## Sc4SnS2 (Cmcm)
DFT (r2SCAN) results
D(E_F): 0.61 per eV per atom

## Y₄N₃F (Cmmm)
DFT (r2SCAN) results
D(E_F): 0.28 per eV per atom

## PdAu (Pm3̄m)
DFT (r2SCAN) results
D(E_F): 0.62 per eV per atom

## Sr₂CuAu₂ (Immm)
DFT (r2SCAN) results
D(E_F): 0.46 per eV per atom

## Lu₄Os₇Ge₆ (Im3̄m)
DFT (r2SCAN) results
D(E_F): 0.83 per eV per atom

## Gd₂Mo₂C₃ (C2/m)
DFT (r2SCAN) results
D(E_F): 0.24 per eV per atom

## Y₆C₂TeS₃ (C2/m)
DFT (r2SCAN) results
D(E_F): 0.30 per eV per atom

## BaMgAgAl (R3m)
DFT (r2SCAN) results
D(E_F): 0.59 per eV per atom